* rhombohedral PuHICl in R3m: r²SCAN+rVV10 layer strain upon isolation from the bulk 0.0 %, interlayer d-spacing of the bulk 7.08 Å, minimum interatomic separation between neighbouring layers 3.93 Å
* SrB2H6 in R3m: r²SCAN+rVV10 layer strain upon isolation from the bulk -0.2 %, interlayer d-spacing of the bulk 5.12 Å, minimum interatomic separation between neighbouring layers 2.70 Å
* trigonal Ni₂Te in P-3m1: r²SCAN+rVV10 layer strain upon isolation from the bulk 0.0 %, interlayer d-spacing of the bulk 7.43 Å, minimum interatomic separation between neighbouring layers 3.90 Å
* rhombohedral AuZnBi in R-3m: r²SCAN+rVV10 layer strain upon isolation from the bulk -1.4 %, interlayer d-spacing of the bulk 8.78 Å, minimum interatomic separation between neighbouring layers 3.46 Å
* orthorhombic MnTa₂S₅ in Cmcm: r²SCAN+rVV10 layer strain upon isolation from the bulk 0.0 %, interlayer d-spacing of the bulk 6.33 Å, minimum interatomic separation between neighbouring layers 3.50 Å
* trigonal AsP in P-3m1: r²SCAN+rVV10 layer strain upon isolation from the bulk -0.4 %, interlayer d-spacing of the bulk 4.60 Å, minimum interatomic separation between neighbouring layers 3.78 Å
* rhombohedral Ba₂AgZn in R3m: r²SCAN+rVV10 layer strain upon isolation from the bulk 0.4 %, interlayer d-spacing of the bulk 8.36 Å, minimum interatomic separation between neighbouring layers 4.89 Å
* Ta2Se in P4/nmm: r²SCAN+rVV10 layer strain upon isolation from the bulk 0.0 %, interlayer d-spacing of the bulk 9.98 Å, minimum interatomic separation between neighbouring layers 3.66 Å
* monoclinic Ta₂MoS₆ in Cm: r²SCAN+rVV10 layer strain upon isolation from the bulk 0.0 %, interlayer d-spacing of the bulk 6.11 Å, minimum interatomic separation between neighbouring layers 3.54 Å
* rhombohedral AgSn₂Te₄ in R-3m: r²SCAN+rVV10 layer strain upon isolation from the bulk -0.5 %, interlayer d-spacing of the bulk 13.47 Å, minimum interatomic separation between neighbouring layers 3.92 Å
* tetragonal CaLaN in P4/nmm: r²SCAN+rVV10 layer strain upon isolation from the bulk 0.0 %, interlayer d-spacing of the bulk 10.30 Å, minimum interatomic separation between neighbouring layers 3.90 Å
* trigonal Rh₃SBr₇ in P3m1: r²SCAN+rVV10 layer strain upon isolation from the bulk -0.3 %, interlayer d-spacing of the bulk 5.89 Å, minimum interatomic separation between neighbouring layers 3.68 Å
* monoclinic CoPd₂Te₆ in C2/m: r²SCAN+rVV10 layer strain upon isolation from the bulk -4.1 %, interlayer d-spacing of the bulk 5.25 Å, minimum interatomic separation between neighbouring layers 3.37 Å
* trigonal NiGa₂S₄ in P-3m1: r²SCAN+rVV10 layer strain upon isolation from the bulk 0.0 %, interlayer d-spacing of the bulk 12.02 Å, minimum interatomic separation between neighbouring layers 3.81 Å